Simulation summary

compound & space group & system & functional & net spin moment of the cell [μB] & largest spin moment on one atom [μB] \\
\hline
Si₂GeO₆ & C2, monoclinic & N_O center (site 1 of 3), 16.7% N & DFT (PBE) & 1 & 0.546 \\
Ge₂HfN₄ & Cc, monoclinic & C_N center (site 4 of 4), 1 in 16 & DFT (PBEsol) & 1 & 0.317 \\